Computed values

Cl solute atom at the Σ3 (112) symmetric tilt grain boundary about [1-10] in fcc Ir (Ir substitutional site, 3.7 Å off the boundary plane, 1 solute/0.72 nm²) was studied in r2SCAN (remark: this method missed its lab check), where its segregation energy from a substitutional site in bulk Ir (negative if bound) equals -0.29 eV.